Simulation summary

1. AgTeSe3 (C2/m), p-type transport: r2SCAN + spin-orbit coupling (remark: The undoped crystal's own electrons and holes change the coefficient by 10 μV/K or more up to 10²⁰ per cm³ at 300 K, up to 10²⁰ at 600 K and up to 10²¹ at 900 K, and the second set's often at heavier doping and lower temperature too. Those values, of which some even have their sign reversed, hang on the overlap, and on giving electrons and holes the same relaxation time. r2SCAN can close a real gap. HSE06 gives these bands a gap of 0.16 eV) thermopower S with 1e+18 carriers/cm³ at 600 K -35 μV K⁻¹, thermopower S with 1e+19 carriers/cm³ at 600 K -31 μV K⁻¹, thermopower S with 1e+20 carriers/cm³ at 600 K 6 μV K⁻¹, thermopower S with 1e+21 carriers/cm³ at 600 K 38 μV K⁻¹
2. Sr-åkermanite (Sr2MgSi2O7) (P-42_1m): r²SCAN 298 K rms displacement ⟨u_c²⟩^(1/2) of strontium atoms 0.084 Å, rms displacement of Sr perpendicular to c at 298 K 0.088 Å, 298 K rms displacement ⟨u_c²⟩^(1/2) of magnesium atoms 0.085 Å, rms displacement of Mg perpendicular to c at 298 K 0.074 Å, 298 K rms displacement ⟨u_c²⟩^(1/2) of silicon atoms 0.068 Å, rms displacement of Si perpendicular to c at 298 K 0.071 Å
3. Ge2Ta2O7 (Cmc2_1), negative charge carriers (e⁻): r2SCAN + spin-orbit coupling thermopower S with 1e+18 carriers/cm³ at 600 K -599 μV K⁻¹, thermopower S with 1e+19 carriers/cm³ at 600 K -401 μV K⁻¹, thermopower S with 1e+20 carriers/cm³ at 600 K -210 μV K⁻¹, thermopower S with 1e+21 carriers/cm³ at 600 K -75 μV K⁻¹
4. CuAlTeS (Cc): r²SCAN second-order elastic constant C44 45.2 GPa, second-order elastic constant C55 45.7 GPa, second-order elastic constant C66 21.5 GPa, second-order elastic constant C15 -1.8 GPa, second-order elastic constant C25 0.8 GPa, second-order elastic constant C35 -1.7 GPa
5. TlAgI2 (I4/mcm): r2SCAN + spin-orbit coupling undoped electrical conductivity over relaxation time along the a axis at 900 K 0.00055 ×10¹⁸ per Ω m s, intrinsic c-axis conductivity normalised by the relaxation time τ at 900 K 0.0010 ×10¹⁸ per Ω m s
6. CaAsP (Pm), calculated at 300 K: r²SCAN median mean free path of heat carriers 23 nm, thermal-conductivity-weighted median phonon group velocity 2.6 km/s, median lifetime of the phonons responsible for heat conduction 7.6 ps
7. ErSeI (Pmmn), calculated at 300 K: r2SCAN+rVV10 median mean free path of heat carriers 16 nm, thermal-conductivity-weighted median phonon group velocity 1.5 km/s, median lifetime of the phonons responsible for heat conduction 12 ps
8. Ba2TeO5 (C2/c), p-type transport: HSE06 + spin-orbit coupling (remark: The holes are so heavy that they may hop rather than move in bands, which the calculation assumes) thermopower S with 1e+18 carriers/cm³ at 300 K 752 μV K⁻¹, thermopower S with 1e+19 carriers/cm³ at 300 K 554 μV K⁻¹, thermopower S with 1e+20 carriers/cm³ at 300 K 358 μV K⁻¹, thermopower S with 1e+21 carriers/cm³ at 300 K 177 μV K⁻¹
9. RbBS2 (R-3c), negative charge carriers (e⁻): r2SCAN + spin-orbit coupling thermopower S with 1e+18 carriers/cm³ at 300 K -707 μV K⁻¹, thermopower S with 1e+19 carriers/cm³ at 300 K -509 μV K⁻¹, thermopower S with 1e+20 carriers/cm³ at 300 K -310 μV K⁻¹, thermopower S with 1e+21 carriers/cm³ at 300 K -111 μV K⁻¹
10. YZnSn (P63/mmc): PBEsol + spin-orbit coupling ρa(300 K) 19 micro-ohm cm, resistivity ρc at T = 300 K 39 micro-ohm cm
11. SrGaPO (P63mc), at 300 K: r²SCAN third- to second-order force ratio F3/F2 in percent at classical thermal displacements 19, four-phonon share of heat-carrying phonon scattering in per cent 9, coherences' conductivity κC as a percentage of total lattice thermal conductivity 1
12. LaTeCl (P4/nmm), negative charge carriers (e⁻): r2SCAN + spin-orbit coupling (remark: The undoped crystal's own electrons and holes change the coefficient by 10 μV/K or more up to 10¹⁸ per cm³ at 900 K, and the second set's often at heavier doping and lower temperature too. Those values hang on the gap, and on giving electrons and holes the same relaxation time. r2SCAN usually makes a gap too narrow. HSE06 gives these bands a gap of 0.89 eV) thermopower S with 1e+18 carriers/cm³ at 300 K -396 μV K⁻¹, thermopower S with 1e+19 carriers/cm³ at 300 K -206 μV K⁻¹, thermopower S with 1e+20 carriers/cm³ at 300 K -65 μV K⁻¹